Calculated properties

| formula | space group | case | functional | result |
|---|---|---|---|---|
| NiAl5 | C2/m | +4.5% biaxial strain in the (001) plane, other dimensions held | EAM (force field) | E_strained − E_unstrained 33.77 meV/atom; average in-plane stress (tensile positive) 7.390 GPa |
| Cs3Bi | Fm-3m | at 2 GPa | LDA | atomic volume 40.2 A^3/atom |